DFT results

Q: What does r²SCAN on r²SCAN+rVV10 geometries give for an I atom (bonded to Si) of intact adsorbed SiH2I2 on clean Si0.5Ge0.5(100)-p(2×2) with buckled dimers (surface coverage 0.82 nm⁻²) (remark: one random arrangement of the alloy; at best metastable, as a reacted form is lower)?
A: The Bader charge of I (ground state) is -0.54 e.